Computed values

| Compound | Space group | Case | Theory | Result |
|---|---|---|---|---|
| rutile VO2 | P42/mnm | (100) surface, 9.1 Å film | PBEsol | surface energy γ 0.71 J/m^2 |
| MnPd | No. 123 | neutral palladium monovacancy, supercell size: 32 atoms | PBEsol | density of electronic states g(E) within roughly 0.4 eV on either side of the Fermi level 0.538 states/eV per atom; total spin magnetic moment of the cell 0.001 Bohr magnetons; largest on-site spin moment 3.683 Bohr magnetons |
| BaPd2SbBi | Pmm2 | (010) surface, 7.3 Å film | SevenNet-0 (machine-learned potential) | surface energy γ 0.44 J/m^2 |
| TiNbCN | P4/mmm | neutral Nb vacancy, 32-atom cell | PBEsol | mean outward displacement of first-shell atoms from the defect site -0.001 angstrom; maximum host-atom displacement 0.079 angstrom |